DFT results

crystal  functional  remark  site-exchange rate per path with a top-layer atom, 25 °C [s⁻¹]  site-exchange rate per path with a top-layer atom, 100 °C [s⁻¹]  site-exchange rate per path with a top-layer atom, 250 °C [s⁻¹]  site-exchange rate per path with a top-layer atom, 400 °C [s⁻¹]
lone Bi ad-atom on Cu(100)  transition-state theory on PBEsol with r2SCAN+rVV10's prefactor  the same calculation in r2SCAN+rVV10 missed its lab check on barriers; the prefactor is assumed, and may be tenfold off  8.7e-06  0.026  240  37000